Within DFT (r2SCAN), SrCaLaFe3O9 [P3m1] is found to have a computed bandgap energy of 0.00 eV.
Within HSE12s, a KCdBiCl6(11-20) slab [P312] (film thickness 10.4 Å) is found to have a computed bandgap energy of 4.43 eV.